We ran RPBE on zinc aluminate spinel (Fd-3m) and found that its elastic constant C33 is 257 GPa, its elastic constant C44 is 132 GPa and its elastic constant C66 is 132 GPa. As measured, it has a C44 of 139 GPa (spinel, single crystal, 298 K, Brillouin scattering).